- Cu2ScGe2 (P4/nmm): r2SCAN interband ε2 (3 eV) 12, interband ε2 (5 eV) 9.2
- NaBa4Al2B8O18Cl3 (P42nm): r2SCAN elastic constant (C11) 126 GPa, elastic constant (C12) 24.3 GPa, elastic constant (C13) 29.7 GPa, elastic constant (C33) 141 GPa, elastic constant (C44) 40.6 GPa, elastic constant (C66) 17.3 GPa